Formula  Space group  Theory  Result
Al3La5Pd2  Cmcm  r2SCAN  electrons per atom (filled shells, La 5d) 2.2; band centre from the Fermi level (filled shells, La 5d) -1.52 eV; electrons per atom (filled shells, La 4f) 0.1; band centre from the Fermi level (filled shells, La 4f) -1.24 eV; electrons per atom (filled shells, Pd 4d) 9.2; band centre from the Fermi level (filled shells, Pd 4d) -3.63 eV
orthorhombic LaO14P5  -  r2SCAN  electrons per atom (filled shells, La 5d) 1.0; band centre from the valence band top (filled shells, La 5d) -3.54 eV; electrons per atom (filled shells, La 4f) 0.2; band centre from the valence band top (filled shells, La 4f) -2.29 eV; electrons per atom (filled shells, P 3p) 1.1; band centre from the valence band top (filled shells, P 3p) -5.88 eV